Computed values

With r2SCAN+rVV10, we obtain for the reaction Hf-O + H2 → Hf-H + H-O of one molecule with one Hf-O bond in amorphous-phase HfO2 (for one representative 2.2 Å Hf–O bond, attacked Hf coordinated by 8 O, leaving O by 3 Hf, at 103° and 144° to the breaking bond) (remark: this method missed its lab check on reaction energies; a learned potential made the glass; other bonds change too; the search is unsure in glasses with a metal; the attacked bond doesn't fully break) a ΔG_rxn (25 °C, each gas at 1 bar) of 2.62 eV, a ΔG_rxn (400 °C, each gas at 1 bar) of 3.12 eV and a ΔG_rxn (900 °C, each gas at 1 bar) of 3.80 eV.

With DD-RSH-CAM, we obtain for interstitial Na in Cu2O (Pn-3m) (remark: this charge state isn't settled) a d_min(Na–O), q = +1 of 2.28 Å and a d_min(Na–O), q = 0 of 2.22 Å.

With detailed balance with unit sticking on optB88-vdW//rev-vdW-DF2, we obtain for CH3CH2CH2CH3 on the mixed nickel/silicon-terminated NiSi (111) surface (remark: the same calculation in rev-vdW-DF2 missed its lab check on binding energies) a log10 of the thermal desorption rate constant k_des in s⁻¹ at 200 °C of 10.3, a log10 of the thermal desorption rate constant k_des in s⁻¹ at 300 °C of 11.1 and a log10 of the thermal desorption rate constant k_des in s⁻¹ at 400 °C of 11.7.

Calculations on MoO(HCl)(NH2)Cl2 adsorbed on Mo/N-terminated β-Mo2N(001) with rev-vdW-DF2 yield a net atoms-in-molecules (AIM) charge of the adsorbate of -1.28 e, a work function change upon adsorption at one adsorbate per 1.08 nm² of 0.14 eV and a highest unscaled harmonic adsorbate frequency ω_max of 3423 cm⁻¹.

With ωB97M-V//ωB97X-D3(BJ), we obtain for the removal of one fluorine atom from an isolated CF3CHFCF3 molecule to leave CF3CHFCF2 (parent molecule: 1,1,1,2,3,3,3-heptafluoropropane) (remark: not checked against measurements) a 0 K bond dissociation energy of 5.32 eV.

Calculations on NiCp2 adsorbed on bare Cu(111) (coverage 1.14 per nm², intact) with vdW-DF2 (remark: the same calculation in r2SCAN+rVV10 missed its lab check) yield an energy of adsorption, negative when adsorption is favorable of -0.57 eV.

With r2SCAN+rVV10, we obtain for the reaction SiMe3Cl → SiC3H9* + Cl* (SiMe3Cl = chlorotrimethylsilane) on clean (110) surface of tungsten (supercell area of 1.13 nm²) (remark: this method missed its lab check on barriers) a surface reaction barrier starting from the adsorbed state of 0.48 eV and a transition-state energy relative to the separated reactants of -0.32 eV.

Calculations on an In atom (bonded to 5 O at 2.05 to 2.31 Å) in amorphous oxide with a metal composition of In:Ga:Zn = 4:1:1 (no defects, quench #2) with HSE06 on r2SCAN geometries (remark: such values missed their lab check, which had only other elements; a learned potential made the glass) yield a ¹¹⁵In quadrupolar coupling constant C_Q of -187 MHz.

Calculations on a Ga atom (neighbours O at 1.80, 1.83, 1.87 and 1.93 Å; nearest metal Ga at 3.05 Å; 2.4 Å from the defect) at interstitial H (charge +1; as a hydroxyl; nearest metals Ga at 2.4 Å, Zn at 2.6 Å, In at 2.7 Å, Ga at 2.8 Å and In at 2.9 Å) in amorphous oxide with a metal composition of In:Ga:Zn = 2:2:1 with HSE06 on r2SCAN geometries (remark: such values missed their lab check; a learned potential made the glass; the sign means little, as η is near 1) yield a C_Q(⁷¹Ga) of 21.0 MHz and a η (EFG) of 0.92.

Calculations on the gas-phase reaction SMe → S + Me with PBE0-D3(BJ) (remark: not checked against measurements) yield a bond dissociation enthalpy at 298 K of 312.2 kJ/mol and an entropy of reaction, ΔS_rxn (T = 298 K, P = 1 bar) of 118 J/(mol K).

Calculations on a layer of atomic O on the Si-terminated CoSi2(111) surface (10.1 O atoms/nm²) with rev-vdW-DF2 (remark: this method missed its lab check on pure metals; the thin clean slab is slightly more stable with its upper planes slid; the layer reconstructs the surface, and other reconstructions may be lower; metastable, as a structure with a displaced host atom lies lower) yield a mean adsorption energy per O atom (O taken from gaseous H2O minus H2, negative if exothermic) of -0.67 eV.

With HSE06 (relaxed in HSE06), we obtain for the N_O defect in a-Ga-Zn-O (Ga/Zn = 2/1) (in place of an O atom that had three Ga neighbors at 1.84, 1.86 and 1.89 Å, Fermi level at the bottom of the conduction band, with 1/2 N2 and 1/2 O2 as references) (remark: a learned potential made the glass; not checked against measurements, and a related check on crystals missed; one site in one model) a charged-state formation energy (q = +1) of 6.05 eV, a charged-state formation energy (q = 0) of 4.56 eV and a charged-state formation energy (q = -1) of 3.42 eV.

Calculations on the reaction Al(CH3)F2* → Al(CH3)F* + F* on Al/Co-terminated CoAl(110) with harmonic transition-state theory on rev-vdW-DF2 (remark: this method missed its lab check on barriers) yield a log10 of the forward rate coefficient in s⁻¹ at 200 °C of 7.0, a log10 of the forward rate coefficient in s⁻¹ at 300 °C of 8.1, a log10 of the forward rate coefficient in s⁻¹ at 400 °C of 8.9, a lg(k_rev/s⁻¹) at 300 °C, site-normalised, unit coverages of 11.8 and a log10 of the reaction probability per gas-surface collision at 300 °C of 0.0.

Calculations on an O atom (bonded to 3 Ga; 2.65 Å from the defect) (the 3rd highest in coupling of 3 such) at an O vacancy holding two H (charge +2; as one H on metal and a hydroxyl; the missing O was bonded to 3 Ga; nearest metals Ga at 1.8 Å, Ga at 1.9 Å, Ga at 2.4 Å, Ga at 3.1 Å and Ga at 3.5 Å) in Ga2O3 with an amorphous structure with LAK on r2SCAN geometries (remark: such values missed their lab check; a learned potential made the glass) yield a ¹⁷O C_Q of 3.49 MHz.

Calculations on Si on Hf's site in a stack of amorphous HfO2 between Ru(0001) electrodes (3.0 Å from the electrode's outer plane at interface 1, at a site bonded to 5 O + 3 Ru, 10.5×10¹³ per cm²) with r²SCAN (remark: one site in one model; includes another atom's leaving its site; includes a wider rearrangement of the stack; only its sign was checked against measurements) yield an electron Schottky barrier shift (positive if the effective work function rises) of -0.70 eV.

Calculations on the band of the Ga-H stretch of GaH bonded to three N (9 modes per cell) on GaN(0001), with H on three in four of the top Ga atoms (simulation cell of 1.0 nm²) with rev-vdW-DF2 (remark: the slab has an unscreened polarization field) yield a d_avg of the bonds involved in the stretching mode of 1.559 Å.

Calculations on a neutral Sn atom on Si's site in hydrogen-terminated Si(001)-2×1 surface with an in-plane strain of +1.5% (simulation cell of area 2.44 nm²) with HSE06-D3(BJ)//r2SCAN+rVV10 (remark: r2SCAN+rVV10 missed its lab check) yield a segregation energy from the ninth atomic layer to the top atomic layer (negative if favourable) of -0.06 eV, a segregation energy from the ninth atomic layer to the second atomic layer (negative if favourable) of -0.16 eV, a segregation energy from the ninth atomic layer to the third atomic layer (between the dimer rows) (negative if favourable) of -0.31 eV, a segregation energy from the ninth atomic layer to the third atomic layer (under a dimer row) (negative if favourable) of 0.15 eV, a segregation energy from the ninth atomic layer to the fourth atomic layer (between the dimer rows) (negative if favourable) of -0.21 eV and a segregation energy from the ninth atomic layer to the fourth atomic layer (under a dimer row) (negative if favourable) of 0.17 eV.

With HSE, we obtain for La on Zr's site in HfZrO4 (Pc) (polar orthorhombic phase, Hf and Zr in alternate (001) planes, charge 0, spin 1/2, about C1 symmetry) (remark: a lower, rearranged state exists) a total hafnium spin population of -0.01 electrons, a total lanthanum spin population of 0.03 electrons, a total oxygen spin population of 0.99 electrons and a total zirconium spin population of -0.02 electrons.

Calculations on the reaction O-H* + Ru(tmm)(CO)3 → O-Ru(CO)3(tmm·H)* (Ru(tmm)(CO)3 = tricarbonyl(trimethylenemethane)ruthenium) on amorphous Al2O3 with 7.2 OH/nm² (1.11 nm² surface unit cell, gas-phase pressure of 10 Pa) with transition-state theory on r2SCAN+rVV10 (remark: this method missed its lab check on sticking probabilities; a lower path may exist; one patch of a glass that a learned potential made; the slab has a lower form; with estimated vibrations) yield a log10(A / s⁻¹) for the reaction from the adsorbed state at 250 °C of 11.8 and a log10[k(250 °C)/s⁻¹] for the adsorbed precursor state reacting of 2.9.

With r2SCAN-D4//ωB97X-D3(BJ), we obtain for dissociative ionization of gaseous Ru(CO)2(PH3) by electron impact to give Ru(CO)2 + PH3⁺ + 2 e⁻ (remark: not checked against measurements) a thermodynamic threshold (T = 0 K) of 11.12 eV.

Calculations on an In atom (neighbours O at 2.10, 2.11, 2.13, 2.15 and 2.22 Å; nearest metal In at 3.18 Å; 2.35 Å from the defect) at an O vacancy (charge +1; the missing O was bonded to 4 In; nearest metals In at 2.2 Å, In at 2.2 Å, In at 2.3 Å, In at 2.3 Å and In at 3.4 Å) in amorphous oxide with a metal composition of In:Ga:Zn = 10:1:1 with r²SCAN (remark: not checked against measurements; a learned potential made the glass; it may ionize in a larger cell; this method's Ga and In couplings were 30 to 70% too small in two measured radicals; the isotropic part lacks core polarization; this form is never the stable one in HSE06) yield a Fermi contact term for ¹¹⁵In of 256 MHz, a principal value of A(¹¹⁵In) with the smallest magnitude of 247 MHz, a ¹¹⁵In hyperfine interaction along the principal axis of second-strongest coupling of 247 MHz and a ¹¹⁵In HFCC (largest-magnitude principal component) of 274 MHz.

Calculations on Rh thermal ALD process [RhCl(PF3)2]2/SiH4 on Rh(211) (doses: 10 Pa for 2 s then 100 Pa for 10 s, with 5 s purges) with a mean-field microkinetic model on rev-vdW-DF2 (worse than guessing on published processes) (remark: this model missed its lab check; every site acts as a step edge in the model; some by-products' volatility is assumed; saturation is unsure, as dense layers rebuild the surface; unlimited, CVD-like growth from an endless supply of gas, with solid Rh2P favoured) yield a net growth per cycle (GPC) of Rh at 400 °C of 78 atoms/nm².

Calculations on the gas-phase dissociative electron attachment e⁻ + ScCl3(NHMe2) → ScCl2(NHMe2) + Cl⁻ with PBE0-D3(BJ)//ωB97X-D3(BJ) (remark: not checked against measurements) yield a thermodynamic threshold (T = 0 K) of 1.79 eV.

With r2SCAN ΔSCF on r2SCAN+rVV10 geometries, we obtain for an N atom (bonded to C and N) of intact adsorbed 1,2,4-triazole on dried amorphous SiO2 surface with strained, exposed Si and a free OH density of 1.4 nm⁻² (at a coverage of 0.69/nm²) (remark: not checked against measurements; one small patch, and a learned potential made the glass; the surface is metastable, as it has a lower form) an initial-state part of the N 1s shift (relative to N bonded to C and N in gaseous triazole) of 2.24 eV.

Calculations on a Zn atom (bonded to 4 O; 2.97 Å from the defect) at interstitial H (charge -1; as H on metal; nearest metals Zn at 1.6 Å, Zn at 1.8 Å, In at 2.9 Å, Zn at 3.0 Å and In at 3.3 Å) in amorphous oxide with a metal composition of In:Ga:Zn = 1:1:4 with r²SCAN (remark: such values missed their lab check; a learned potential made the glass; usually not the lowest form at this charge) yield a nuclear quadrupole coupling constant C_Q of ⁶⁷Zn of 24.1 MHz and a η (EFG) of 0.47.

Calculations on BiNi2Y5 (#140) (r2SCAN lattice parameters and atomic positions) with HSE06 + Boltzmann transport with a constant relaxation time (remark: the same calculation in r2SCAN missed its lab check on Hall coefficients for a constant mean free path) yield an ordinary Hall coefficient for B ∥ a and ωcτ ≪ 1 at 295 K (RH < 0 for electrons) of 9.45 ×10⁻¹⁰ m³/C, an ordinary part of the weak-field Hall coefficient at 295 K for H//c (RH < 0 if electron-like) of -8.49 ×10⁻¹⁰ m³/C and a directionally averaged low-field Hall coefficient R0 at T = 295 K of 3.47 ×10⁻¹⁰ m³/C.

Calculations on Al migration by the interstitial mechanism in 4H-SiC (P63mc) (path: the lowest for long-range travel within one plane, charge +3) with GGA-PBEsol (remark: not checked against measurements) yield a lowest principal value of the migration dipole tensor, P_saddle − ⟨P_ground⟩ with the ground state averaged over its orientations (positive when it dilates the lattice) of -6.3 eV, an intermediate principal value of the saddle-point elastic dipole tensor relative to the orientation-averaged ground state (positive = expansive) of 0.3 eV and a max. principal value of the migration dipole tensor, transition state minus orientational average of the ground state (> 0 for expansion) of 11.5 eV.

With LAK on r2SCAN geometries, we obtain for an O atom (bonded to 1 In and 2 Ga at 1.85 to 2.17 Å) in amorphous In-Ga-Zn oxide (In:Ga:Zn = 5:1:6) (defect-free, quenched sample 3) (remark: such values missed their lab check; a learned potential made the glass) a ¹⁷O C_Q of 5.34 MHz.

Calculations on the D022 Al3Ti(112) / 7.3 F atoms per nm² / D022 Al3Ti(112) junction (listed from the bottom up, close-packed rows parallel, the two leads twinned) with RPBE (remark: the same calculation in r2SCAN missed its lab check; an idealized interface; a lower structure may exist) yield a minimum work of separation of 0.93 J m⁻².

With HSE06 on r2SCAN geometries, we obtain for an O atom (neighbours Ga at 1.89 Å (which has 5 O), In at 2.16 Å (5 O), In at 2.22 Å (6 O), In at 2.25 Å (5 O); 3.89 Å from the defect) at an O vacancy (charge +2; the missing O was bonded to 1 In and 2 Ga; nearest metals Ga at 2.1 Å, In at 2.3 Å, Ga at 2.8 Å, In at 3.4 Å and Ga at 3.4 Å) in a-In-Ga-O (cation ratio In:Ga = 3:1) (remark: such values missed their lab check; a learned potential made the glass; includes a lasting rearrangement of the glass) a ¹⁷O C_Q of -2.30 MHz and a η (EFG) of 0.55.

With r2SCAN+rVV10, we obtain for the band of the Si-H stretch of SiH bonded to three Si (12 modes per cell) on hydrogen-terminated silicon (110) with one hydrogen atom on every surface atom (simulation cell of 1.3 nm²) a minimum harmonic wavenumber among the band's modes of 2138 cm⁻¹, a harmonic wave number of the uppermost mode in the band of 2157 cm⁻¹, a harmonic infrared absorption frequency for surface-normal polarisation of 2157 cm⁻¹ and a ν̃_harm for in-plane polarised light of 2138 cm⁻¹.

With r²SCAN, we obtain for copper on Ru sites in the RuAl(110) / N-terminated TiN(111) coincidence interface (substitution at the most open Ru site, coverage one solute per 1.64 nm², 13 and 21 surface cells matched, relative rotation 11.3°, TiN strained 1.7% and -1.2%) (remark: not checked against measurements; an idealized interface, with no sites tried inside the TiN) a segregation energy relative to a substitutional site in bulk RuAl (negative = favorable segregation) of 0.08 eV.